Simulation summary

According to DFT (PBEsol), Hf5Ge3 [P63/mcm] (-1.5% biaxial strain in the (0001) plane) has a volume of 18.1 Å³ per atom.

At the DFT (PBEsol) level, Ba6Zn2AgIn3 intermetallic [Immm] shows a volume of 34.3 Å³ per atom.